Calculated properties

* Sr2IrO4 in I4/mmm: GGA-PBE near-Fermi-level density of states (DOS, window half-width ≈ 0.2 eV) 0.554 states/eV per atom
* Zr7V in P-6m2: BLYP calculated VBM–CBM gap 0.00 eV
* AgIn<sub>2</sub> in I4/mmm, no. 139, under 2 GPa pressure: GGA-PBE near-Fermi-level density of states (DOS, window half-width ≈ 0.2 eV) 0.425 states/eV per atom, Fermi velocity averaged over the Fermi surface 11.59 10⁵ m/s
* TlAlH<sub>4</sub> in C2/c, no. 15: SevenNet-l3i5 (machine-learned potential) Debye temperature from elastic constants 250.5 K